Simulation summary

| Compound | Symmetry | System | Functional | Remark | Result | lab value |
|---|---|---|---|---|---|---|
| ordered Mg0.5Zn0.5O | C2/m, #12 | -1% uniaxial strain along [001] | MACE-MPA-0 (machine-learned potential) | - | strain energy 0.721 meV atom⁻¹; uniaxial normal stress (compression negative) -2.339 GPa | - |
| PbSnI4 | R-3m, #166 | - | r2SCAN+rVV10 | - | atomic volume 41.6 A^3/atom | - |
| Cu3Au-type Pd3Sn | - | - | PBEsol | - | minimum optical phonon frequency ω_min at the Γ point (imaginary modes negative) 114.1 1/cm | - |
| PbSi7 | Amm2, #38 | - | PET-OMat-S (machine-learned potential) | - | minimum optical phonon frequency ω_min at the Γ point (imaginary modes negative) 36.37 1/cm | - |
| CrMoB8 | C2/m, #12 | +3% biaxial strain in the (010) plane | r2SCAN+rVV10 | - | DOS within ~0.2 eV of E_F 0.077 states/eV per atom | - |
| PdNiSi2 | Pmn2_1, #31 | - | PBEsol | - | DOS within ~0.2 eV of E_F 0.291 states/eV per atom | - |
| ordered Si0.375Ge0.625 | Pm, #6 | - | GFN1-xTB (tight binding) | doubtful: the gap is so narrow that the bands may be crossed or inverted | calculated smallest direct gap 0.279 eV | - |
| CdSnO2 | P4/nmm | on the lattice of MgSnO2 | rev-vdW-DF2 | - | DOS within ~0.2 eV of E_F 0.188 states/eV per atom | - |
| AgCuN | P63/mmc | started as P63/mmc | PBE+D2 | doubtful: it includes the strain energy of another functional's geometry | formation energy per atom 0.72 eV atom⁻¹ | - |
| palladous bromide (PdBr2) | C2/c, #15 | +2.4% shear strain between [001] and [010] | GLLB-SC | - | hole eff. mass (directional harmonic avg.) 1.692 mₑ | - |
| Hg3S2Se | P3m1, #156 | at 2 GPa | PBE | - | atomic volume 27.1 A^3/atom | - |
| Ge2BiSbSe5 | R3m | - | SevenNet-l3i5 (machine-learned potential) | doubtful: it includes the strain energy of another functional's geometry | formation energy per atom -0.26 eV atom⁻¹ | - |
| LiCd3 | P6_3/mmc, #194 | - | r²SCAN | - | atomic volume 19.6 A^3/atom | - |
| calcium copper ruthenate (CaCu3Ru4O12) | Im-3, #204 | - | SCAN | - | net magnetic moment μ 0.06 μB/atom | - |
| BiMnSnO5 | C2/m, #12 | - | r²SCAN | - | net magnetic moment μ 0.25 μB/atom | - |
| Zr2TiNbC2Si2 | Pmm2, #25 | +1.6% biaxial strain in the (010) plane | MACE-MPA-0 (machine-learned potential) | - | atomic volume 15.6 A^3/atom | - |
| bismuth selenide iodide (BiSeI) | Pnma, #62 | on the lattice of BiSI | LDA | doubtful | hole eff. mass (directional harmonic avg.) 0.527 mₑ | - |
| In3Al2BN6 | P31m, #157 | +1% uniaxial strain along [0001] | PBE | doubtful | ε(0) 14.1 | - |
| SnGe3Si2N8 | Pm, #6 | +1.2% biaxial strain in the (001) plane | r²SCAN | - | strain energy 3.017 meV atom⁻¹; ⟨σ_∥⟩ (tension positive) 3.402 GPa | - |
| GaAlPSb | I2_12_12_1, #24 | +1.8% shear strain between [100] and [001] | PBE | - | average electron effective mass 0.09 mₑ | - |
| monoclinic HfO2 | P21/c | +4.5% biaxial strain in the (001) plane | PBEsol | - | calculated bandgap energy 3.85 eV | unstrained HfO2 (monoclinic, P21/c): band gap 5.8 eV |
| SnSi3C2Ge2 | Pmm2, #25 | - | LDA | doubtful: it includes the strain energy of another functional's geometry | formation energy per atom 0.40 eV atom⁻¹ | - |
| PbCaTi2O6 | P4/mmm, #123 | - | HSE06 | - | calculated smallest direct gap 3.395 eV | - |
| SiWO5 | Pm, #6 | +1% biaxial strain in the (001) plane | PBE | - | calculated smallest direct gap 2.534 eV | - |